compound, functional, work of interfacial separation [J/m²], smallest cross-interface atomic separation [Å], interface dipole potential [eV]
"F-43m DyNiSb(110) on Pnma GeSe(100), fit 2", r²SCAN+rVV10, 1.02, 2.33, -0.337